Calculated properties

1. delta-MoN (P63mc, no. 186): DFT (PBEsol) spin moment of Mo 0.00 μB